Computed values

RPBE predicts that W diffusion along the coincidence interface of Ru(0001) with bcc Ta(110) (matched at 6:5 surface cells, rotated by 19.5°, Ta strained by 0.2% and -1.8%) (remark: the same calculation in r2SCAN missed its lab check; an idealized interface; metastable, as the host can rebuild around the defect) has an energy of the W–vacancy complex on Ru sites above the most stable W configuration there of 1.72 eV.